{"formula": "PtPdSr2O6", "sg": "P312, No. 149", "xc": "r²SCAN+D3(BJ)", "remark": "doubtful", "CBM effective mass [mₑ]": 1.68}
{"formula": "Sb2Te2SeS", "sg": "P-1, No. 2", "xc": "r2SCAN", "remark": "doubtful: this method may have relaxed the cell to another structure than the given one", "CBM effective mass [mₑ]": 0.31}
{"formula": "InSnAsSe", "sg": "P3m1, No. 156", "xc": "LDA", "remark": "doubtful: the gap is so narrow that the bands may be inverted", "CBM effective mass [mₑ]": 0.29}
{"formula": "PdRb2SeS", "sg": "C2/m, No. 12", "xc": "PBEsol", "remark": "doubtful", "CBM effective mass [mₑ]": 0.66}